Simulation summary

Task: estimate the r²SCAN result for Ga3CuO5 (space group P21/m).
Answer: heat of formation -1.8 eV atom⁻¹